α-cristobalite SiO2(101) with 4.9 NH2 per nm², band of the antisymmetric Hf-Cl stretch of Cl bonded to Hf (mixed with the symmetric Hf-N stretch of NH2 bonded to Hf and Si; one mode per cell) at the reacting site after the step N-H* + HfCl4 → N-HfCl3* + HCl, 1.6 nm² cell
functional: rev-vdW-DF2
remark: one of several forms of this termination; the product may have lower forms
average length of the stretching bonds: 2.420 Å